Calculated properties

* an antiparallel bilayer of GaSe-type AlS in AbbA BaaB stacking, sites lettered from the bottom, anions in capitals: DFT-LDA (remark: not checked against measurements) valence band edge E$_v$ relative to the vacuum above the top surface -6.194 eV, E$_{CBM}$ − E$_{vac}$ (top side) -4.521 eV